Formula; Space group; Method; Remark; Result
Lu1 Na2 S3 Sc1 Se1; Pm, monoclinic; MACE-MPA-0 (machine-learned potential); -; "G_VRH 27.79 GPa; E_VRH 68.74 GPa; Poisson's ratio (Voigt–Reuss–Hill average) 0.237; speed of sound (longitudinal, polycrystalline) 4.401 km/s; shear sound speed (polycrystalline) 2.585 km/s; Debye temperature from elastic constants 304.4 K"
Al1 Ga3 O4; P1, triclinic; DFT-PBEsol; -; "G_VRH 40.10 GPa; E_VRH 103.2 GPa; highest zone-center phonon frequency of the computed cell 704.5 cm⁻¹; mixing energy relative to GaO and AlO in the Imm2 structure -23.19 meV per atom; Poisson's ratio (Voigt–Reuss–Hill average) 0.286; speed of sound (longitudinal, polycrystalline) 5.721 km/s"
Pb3 Si5; Cm, monoclinic; MACE-MPA-0 (machine-learned potential); -; "G_VRH 15.47 GPa; E_VRH 41.70 GPa; highest zone-center phonon frequency of the computed cell 392.8 cm⁻¹; Poisson's ratio (Voigt–Reuss–Hill average) 0.348; speed of sound (longitudinal, polycrystalline) 3.396 km/s; shear sound speed (polycrystalline) 1.640 km/s"
KNaTl2O2; Cm; MACE-MPA-0 (machine-learned potential); -; "G_VRH 11.27 GPa; E_VRH 28.89 GPa; Poisson's ratio (Voigt–Reuss–Hill average) 0.282; speed of sound (longitudinal, polycrystalline) 2.479 km/s; shear sound speed (polycrystalline) 1.367 km/s; Debye temperature from elastic constants 159.3 K"
In1 Zr3; Pmmm, orthorhombic; PET-OMat-S (machine-learned potential); -; "G_VRH 40.30 GPa; E_VRH 104.9 GPa; Poisson's ratio (Voigt–Reuss–Hill average) 0.301; speed of sound (longitudinal, polycrystalline) 4.469 km/s; shear sound speed (polycrystalline) 2.383 km/s; Debye temperature from elastic constants 279.8 K"
Mo4 Nb1 W1; Cmm2, orthorhombic; PET-OMAD-S (machine-learned potential); -; "G_VRH 88.53 GPa; E_VRH 237.0 GPa; Poisson's ratio (Voigt–Reuss–Hill average) 0.339; speed of sound (longitudinal, polycrystalline) 5.586 km/s; shear sound speed (polycrystalline) 2.759 km/s; Debye temperature from elastic constants 368.1 K"
Ba3 Ge2 In3 O14 Sb1; P321, trigonal; SevenNet-l3i5+D3(BJ) (machine-learned potential); -; "G_VRH 13.87 GPa; E_VRH 39.39 GPa; stiffness matrix element C11 102.6 GPa; stiffness matrix element C12 73.55 GPa; stiffness matrix element C13 60.65 GPa; stiffness matrix element C33 151.4 GPa"
Ag1 Ga1 Mg1 Se3; Cm, monoclinic; DFT-PBEsol; -; "G_VRH 14.95 GPa; E_VRH 41.08 GPa; Poisson's ratio (Voigt–Reuss–Hill average) 0.374; speed of sound (longitudinal, polycrystalline) 3.907 km/s; shear sound speed (polycrystalline) 1.754 km/s"
Au1 B2 Zr2; Cmmm, orthorhombic; PET-OMAD-S (machine-learned potential); -; "G_VRH 84.57 GPa; E_VRH 214.8 GPa; Poisson's ratio (Voigt–Reuss–Hill average) 0.270; speed of sound (longitudinal, polycrystalline) 5.288 km/s; shear sound speed (polycrystalline) 2.969 km/s; Debye temperature from elastic constants 409.3 K"
CdGa2O4; P-42m; DFT-PBEsol; -; "G_VRH 29.72 GPa; E_VRH 80.81 GPa; stiffness matrix element C11 112.8 GPa; stiffness matrix element C12 97.99 GPa; stiffness matrix element C13 72.36 GPa"
Ta2WNb; F-43m; PET-OMAD-S (machine-learned potential); -; "G_VRH 32.49 GPa; E_VRH 92.26 GPa; stiffness matrix element C11 231.7 GPa; stiffness matrix element C12 172.5 GPa; stiffness matrix element C44 34.57 GPa; Poisson's ratio (Voigt–Reuss–Hill average) 0.420"
In6NPSb4; Pmm2; PET-OMat-S (machine-learned potential); -; "G_VRH 21.88 GPa; E_VRH 56.35 GPa; Poisson's ratio (Voigt–Reuss–Hill average) 0.288; speed of sound (longitudinal, polycrystalline) 3.642 km/s; shear sound speed (polycrystalline) 1.989 km/s; Debye temperature from elastic constants 211.2 K"
CaZnAl; C2/m; PET-MAD-S 1.6 (machine-learned potential); -; "G_VRH 30.26 GPa; E_VRH 76.05 GPa; Poisson's ratio (Voigt–Reuss–Hill average) 0.257; speed of sound (longitudinal, polycrystalline) 5.197 km/s; shear sound speed (polycrystalline) 2.974 km/s; Debye temperature from elastic constants 354.2 K"
Mg4 Se5 Sn1; Immm, orthorhombic; PET-OMAD-S (machine-learned potential); -; "G_VRH 35.16 GPa; E_VRH 87.78 GPa; Poisson's ratio (Voigt–Reuss–Hill average) 0.248; speed of sound (longitudinal, polycrystalline) 4.724 km/s; shear sound speed (polycrystalline) 2.734 km/s; Debye temperature from elastic constants 324.6 K"
At3 Cd1; C2, monoclinic; DFT (LDA); -; "G_VRH 5.82 GPa; E_VRH 15.02 GPa; Poisson's ratio (Voigt–Reuss–Hill average) 0.291; speed of sound (longitudinal, polycrystalline) 1.639 km/s; shear sound speed (polycrystalline) 0.890 km/s"
In1 Ni1 Y2; P4/mmm, tetragonal; MACE-MPA-0 (machine-learned potential); -; "G_VRH 30.64 GPa; E_VRH 79.26 GPa; stiffness matrix element C11 103.1 GPa; stiffness matrix element C12 38.46 GPa; stiffness matrix element C13 50.50 GPa; stiffness matrix element C33 90.19 GPa"
magnesium telluride; R3m, rhombohedral; PET-OMAD-S (machine-learned potential); -; "G_VRH 10.76 GPa; E_VRH 29.48 GPa; energy relative to zinc blende -0.88 meV per atom; Poisson's ratio (Voigt–Reuss–Hill average) 0.369; speed of sound (longitudinal, polycrystalline) 3.708 km/s; shear sound speed (polycrystalline) 1.687 km/s"
Au1 In1 Pd2; Pmm2, orthorhombic; PET-OMAD-S (machine-learned potential); -; "G_VRH 35.02 GPa; E_VRH 97.45 GPa; Poisson's ratio (Voigt–Reuss–Hill average) 0.391; speed of sound (longitudinal, polycrystalline) 3.845 km/s; shear sound speed (polycrystalline) 1.625 km/s; Debye temperature from elastic constants 215.2 K"
Cd1 F6 Sc1 Tl1; P312, trigonal; PET-MAD-S 1.6 (machine-learned potential); -; "G_VRH 10.29 GPa; E_VRH 27.85 GPa; stiffness matrix element C11 62.95 GPa; stiffness matrix element C12 43.78 GPa; stiffness matrix element C13 21.22 GPa; stiffness matrix element C33 27.99 GPa"
Ba1 Rh1; P6_3/mmc, hexagonal; MACE-MPA-0 (machine-learned potential); -; "G_VRH 14.51 GPa; E_VRH 38.96 GPa; stiffness matrix element C11 56.89 GPa; stiffness matrix element C12 25.76 GPa; stiffness matrix element C13 29.59 GPa; stiffness matrix element C33 102.9 GPa"
Li2 Mg1 Se4 Sn1; P2/m, monoclinic; DFT-PBEsol; -; "G_VRH 27.87 GPa; E_VRH 68.95 GPa; Poisson's ratio (Voigt–Reuss–Hill average) 0.237; speed of sound (longitudinal, polycrystalline) 4.104 km/s; shear sound speed (polycrystalline) 2.409 km/s; Debye temperature from elastic constants 290.8 K"
Ag1 As3 Cu2 Sr3; R32, rhombohedral; PET-OMat-S (machine-learned potential); -; "G_VRH 31.72 GPa; E_VRH 79.31 GPa; highest zone-center phonon frequency of the computed cell 211.7 cm⁻¹; mixing energy relative to SrCuAs and SrAgAs in the P-6m2 structure 0.604 meV per atom; Poisson's ratio (Voigt–Reuss–Hill average) 0.250; speed of sound (longitudinal, polycrystalline) 4.132 km/s"
Ba2 La1 O4 Sr1; C2/m, monoclinic; MACE-MPA-0 (machine-learned potential); -; "G_VRH 40.78 GPa; E_VRH 102.3 GPa; highest zone-center phonon frequency of the computed cell 312.2 cm⁻¹; mixing energy relative to Ba3LaO4 and Sr3LaO4 in the C2/m structure -3.063 meV per atom; Poisson's ratio (Voigt–Reuss–Hill average) 0.254; speed of sound (longitudinal, polycrystalline) 4.583 km/s"
Ga1 N5 Sc4; R-3m, rhombohedral; PET-MAD-S 1.6 (machine-learned potential); -; "G_VRH 137.3 GPa; E_VRH 338.8 GPa; stiffness matrix element C11 427.4 GPa; stiffness matrix element C12 123.1 GPa; stiffness matrix element C13 94.63 GPa; stiffness matrix element C33 431.6 GPa"
Cu1 Ge1 N1 O1; Pmc2_1, orthorhombic; DFT-PBEsol; -; "G_VRH 44.32 GPa; E_VRH 111.2 GPa; Poisson's ratio (Voigt–Reuss–Hill average) 0.254; speed of sound (longitudinal, polycrystalline) 5.058 km/s; shear sound speed (polycrystalline) 2.904 km/s; Debye temperature from elastic constants 407.1 K"
FrGaTe2; P63/mmc; PET-MAD-S 1.6 (machine-learned potential); -; "G_VRH 8.96 GPa; E_VRH 24.56 GPa; stiffness matrix element C11 38.61 GPa; stiffness matrix element C12 32.37 GPa; stiffness matrix element C13 17.94 GPa; stiffness matrix element C33 72.78 GPa"
S1 Ti3; R-3c, rhombohedral; SevenNet-0 (machine-learned potential); doubtful: it relaxed to a cell whose proportions differ from the given one's by over 8%; "G_VRH 30.43 GPa; E_VRH 83.36 GPa; stiffness matrix element C11 143.2 GPa; stiffness matrix element C12 83.10 GPa; stiffness matrix element C13 85.15 GPa; stiffness matrix element C33 168.2 GPa"
Ge1 Pt2 Si1 Zr2; R3m, rhombohedral; PET-OMat-S (machine-learned potential); -; "G_VRH 61.59 GPa; E_VRH 162.7 GPa; stiffness matrix element C11 239.8 GPa; stiffness matrix element C12 111.9 GPa; stiffness matrix element C13 103.2 GPa; stiffness matrix element C33 245.0 GPa"
CsRbSr2As2; P4mm; PET-MAD-S 1.6 (machine-learned potential); -; "G_VRH 6.06 GPa; E_VRH 16.43 GPa; stiffness matrix element C11 39.16 GPa; stiffness matrix element C12 3.51 GPa; stiffness matrix element C13 13.88 GPa; stiffness matrix element C33 28.58 GPa"
Pd5 Sn7; I4mm, tetragonal; PET-OMat-S (machine-learned potential); -; "G_VRH 25.66 GPa; E_VRH 69.61 GPa; stiffness matrix element C11 127.2 GPa; stiffness matrix element C12 66.02 GPa; stiffness matrix element C13 56.42 GPa; stiffness matrix element C33 115.7 GPa"
Al4 Ge2 La1 Ni1; R-3m, rhombohedral; MACE-MPA-0 (machine-learned potential); -; "G_VRH 35.32 GPa; E_VRH 91.94 GPa; stiffness matrix element C11 131.1 GPa; stiffness matrix element C12 44.41 GPa; stiffness matrix element C13 54.43 GPa; stiffness matrix element C33 125.8 GPa"
Cu2 Ge1 Ti1; P4/mmm, tetragonal; SevenNet-l3i5 (machine-learned potential); -; "G_VRH 43.07 GPa; E_VRH 116.0 GPa; stiffness matrix element C11 177.6 GPa; stiffness matrix element C12 131.4 GPa; stiffness matrix element C13 95.54 GPa; stiffness matrix element C33 151.4 GPa"